aqueous [Sb(O2)(OH)5]²⁻ (octahedral, singlet, ligand bound by 1 O; ligand, in any protonation state: peroxide) was studied in ωB97M-V/SMD//B3LYP-D4 with no outer waters, where its net atomic charge of antimony from intrinsic atomic orbitals equals 2.35 e, its total IAO charge on coordinated O2 equals -1.42 e, its ⟨q_IAO⟩ of the OH ligands equals -0.59 e and its IAO charge on the most positive H equals 0.392 e.